First-principles data

We ran r²SCAN on an O atom (bonded to 1 In and 2 Ga; 3.73 Å from the defect) at interstitial H (charge -1; as a hydroxyl; nearest metals Ga at 2.4 Å, Zn at 2.5 Å, Ga at 2.7 Å, In at 2.9 Å and Zn at 3.0 Å) in amorphous InGaZnO4 of low density (5.53 g/cm³) (remark: such values missed their lab check; a learned potential made the glass; metals trap two of the electrons, and in HSE06 such forms are almost never as stable as charge +1; includes a lasting rearrangement of the glass) and found that its ¹⁷O QCC (C_Q) is 3.97 MHz and its quadrupole asymmetry parameter η is 0.73.